DFT (r2SCAN) run on cubic TlI, (110) slab, slab thickness = 8.9 Å finished: specific surface energy = 0.15 J m-2
HSE06@PBE run on trigonal ordered Al0.5Ga0.5N [P3m1], (11-20) slab, slab thickness = 7.9 Å finished: calculated minimum direct band gap = 3.288 eV
DFT (PBE) run on hexagonal Ta3CrV2C6 [P-6] finished: electronic density of states near the Fermi level (within about 0.4 eV) = 0.530 states/eV per atom, enthalpy of mixing ΔH_mix from the P-6 end members VTaC2 and CrTaC2 = -21.32 meV atom⁻¹
DFT (PBE) run on tetragonal ScGaInSb3 [I4mm], Zr_In, 1-in-5 replacement finished: ΔE_sub = -0.53 eV
DFT (PBE) run on tetragonal AgZr2 [I4/mmm], (001) slab, slab thickness = 18.2 Å finished: average nearest-neighbor distance = 3.017 Å, geometric slab thickness excluding atomic radii = 15.87 Å, shortest interatomic contact = 2.996 Å
DFT (LDA) run on rhombohedral ordered Sc0.5Ga0.5N [R-3m], (10-10) slab, slab thickness = 5.4 Å finished: electron affinity = 2.94 eV
DFT (PBE) run on monoclinic YLaGeO5 [Pc], neutral H_i, 32 atoms per supercell finished: calculated widest band gap in the vicinity of the Fermi level = 2.295 eV, calculated HOMO-LUMO energy gap ΔEHL = 0.542 eV
DFT (PBEsol) run on trigonal MoWTa [P3m1] finished: electronic density of states near the Fermi level (within about 0.2 eV) = 0.471 states/eV per atom
DFT (r2SCAN) run on rhombohedral Al2O3 [R3m], (11-20) slab, slab thickness = 4.5 Å finished: electron affinity = 3.05 eV; vs expt.: Al2O3 (phase not stated): electron affinity 1.35 eV
DFT (PBE) run on elpasolite ScKCs2Cl6, (110) slab, slab thickness = 11.7 Å finished: ionization potential (IP) = 6.59 eV
PBE+D3(BJ) run on Ga13C2, (0001) slab, ~12 Å thick, outermost Ga replaced by Sn finished: workfunction = 4.69 eV
DFT (PBEsol) run on AuCuFe2Bi2 [P-4m2], (001) surface, 22.7 Å film (remark: doubtful: it includes the strain energy of another functional's geometry) finished: specific surface energy = 0.67 J m-2
PET-OMAD-S (machine-learned potential) run on WMoAl10 [P312], neutral Al vacancy (site 5 of 5), 36-atom cell, from the pure elements finished: E_form = 1.36 eV
SevenNet-0 (machine-learned potential) run on monoclinic ordered SnGe0.5Si1.5N4 [C2], neutral Ge_Si (site 1 of 2), pure-element reservoirs, 28-atom supercell finished: E_form = 2.32 eV
DFT (PBEsol) run on SrGa4 [I4/mmm], Cd substituting for Ga (4-fold site), 2.78% Cd finished: electronic density of states near the Fermi level (within about 0.4 eV) = 0.267 states/eV per atom
DFT (PBEsol) run on Ni4AgCuSn2 [R-3m], neutral Ni-on-Cu antisite, 32-atom cell, from the pure elements finished: E_form = 0.06 eV